With ωB97M-V//r²SCAN+rVV10 with a CCSD(T) cluster correction, we obtain for the etch step (*O)SiF3 + HF(g) + HF(g) → *OH + HF(g) + SiF4(g) (HF breaking the last Si-O back bond, with a second HF as the proton's relay; once the site has reacted with 2 HF) on α-cristobalite SiO2(101) with 4.9 single silanols per nm² (1.63 nm² cell) (remark: not checked against measurements) a pre-reaction coadsorption energy of both molecules, negative when bound of -1.13 eV, a net reaction energy including product desorption, relative to the separated reactants of -0.07 eV, a ΔE from separated reactants to adsorbed products, prior to desorption of -0.86 eV and a total desorption energy of both gaseous products of 0.79 eV.